DFT results

1. Nb2CP MAX phase(11-20) surface, 8.2 Å film: rev-vdW-DF2 work function Φ 4.41 eV
2. HfSnSe3S, nanosheet: PBEsol work function Φ 6.08 eV
3. MgHgS2(110) surface (space group P4/mmm), 8.1 Å film: r²SCAN work function Φ 4.99 eV
4. ZrCuSn2(100) surface (space group P4/nmm), 6.2 Å film: PBEsol work function Φ 4.34 eV
5. CoAl(001) surface (space group C2/m), 11.6 Å film: PBEsol work function Φ 4.45 eV
6. AuTl2(101) surface (space group I4/mcm), 4.5 Å film: optB88-vdW work function Φ 3.60 eV
7. PtPdF8(100) surface (space group C2), 10.1 Å film: LDA work function Φ 8.87 eV
8. HfSn2TeS4Se, sheet: PBE (remark: doubtful) work function Φ 5.28 eV
9. GaAlSb2 (space group Cm), (010) surface, 11.2 Å film: LDA work function Φ 4.43 eV
10. CoCuSi2, slab cut parallel to the (010) plane, about 11 Å thick (on the ordered crystal's own axes), with Li for the outermost Cu: rev-vdW-DF2 work function Φ 2.75 eV
11. Ag2Ni3Sn2 (space group C2/m), (001) surface, 14.9 Å film: PBE work function Φ 4.00 eV
12. WCoB(001) surface (space group Pnma), 13.1 Å film: PBEsol work function Φ 4.29 eV
13. HfSnSe2Te2 (space group Pm), nanosheet, 1 layer: rev-vdW-DF2 (remark: doubtful) work function Φ 5.57 eV
14. Hf2Te3S3 (space group Pm), sheet, 3 layers: PBE+D3(BJ) work function Φ 4.78 eV
15. CoPdSi2(010) surface (space group P21/m), 9.9 Å film: PBE work function Φ 4.65 eV
16. Hf4TiN5(110) surface (space group I4/mmm), 6.7 Å film: r²SCAN work function Φ 2.14 eV
17. AgCu2Sn(100) surface (space group Pmmn), 6.6 Å film: PW91 work function Φ 4.44 eV
18. C54-TiSi2(001) surface, 10.7 Å film: r²SCAN work function Φ 3.66 eV; vs measured: TiSi2 (Fddd): work function = 3.95 eV
19. Sn2Se3S, Al substituting for Sn (next to 6 Se) in a sheet, 1 in 12: r²SCAN work function Φ 6.47 eV
20. W3Mo(0001) surface (space group R-3m), 5.5 Å film: PBEsol work function Φ 4.22 eV
21. RuNiAgAl2(110) surface (space group I4mm), 6.3 Å film: PBE work function Φ 4.74 eV
22. TaTe4 (space group P4/mcc), (110) surface, 18.4 Å film: HSEsol (remark: doubtful) work function Φ 3.86 eV
23. HfSTe (space group P3m1), nanosheet, 3 layers: rev-vdW-DF2 work function Φ 4.24 eV
24. 4H-Ag(0001) surface (space group P63/mmc), 11.9 Å film: PBE work function Φ 4.50 eV; vs measured: Ag (phase not stated): work function = 4.26 eV (polycrystal, not well substantiated, photoelectric)
25. NbS2, neutral vacancy on the niobium sublattice in a sheet, 36-atom cell: LDA work function Φ 5.70 eV
26. α-Zr (space group P63/mmc), (10-10) surface, 13.8 Å film: RPBE work function Φ 3.68 eV; vs measured: Zr (P63/mmc): work function = 4.09 eV
27. FeCo2, slab cut parallel to the (0001) plane, about 12 Å thick ({111} on the underlying cubic axes), with Pt for the outermost Co: LDA work function Φ 5.48 eV
28. C11b FeAl2(100) surface, 7.4 Å film: LDA (remark: doubtful) work function Φ 4.19 eV
29. FeCoB2, slab cut parallel to the (010) plane, about 8 Å thick (on the ordered crystal's own axes), with Ni for the outermost Fe: LDA work function Φ 5.39 eV
30. GeSSe (space group P2/m), nanosheet, 2 layers: LDA work function Φ 5.73 eV
31. Ni5CuAl6 (space group Cmmm), (010) surface, 6.1 Å film: r2SCAN+rVV10 work function Φ 4.82 eV
32. PtGe2, slab cut parallel to the (100) plane, about 12 Å thick, with Al for the outermost Ge: rev-vdW-DF2 work function Φ 4.46 eV